{"compound": "SrPt2InSb", "space_group": "P21/m", "system": "(010) surface, 9.0 Å film", "method": "DFT-LDA", "remark": "doubtful: it includes the strain energy of another functional's geometry", "surface energy per unit area [J/m2]": 1.0}